Q: What does r²SCAN+D3(BJ) give for Ca2AlGaAs2O2 [Cm] (remark: doubtful: it includes the strain energy of another functional's geometry)?
A: The mixing energy relative to CaAlAsO and CaGaAsO in the P63mc structure is 1.052 meV atom⁻¹.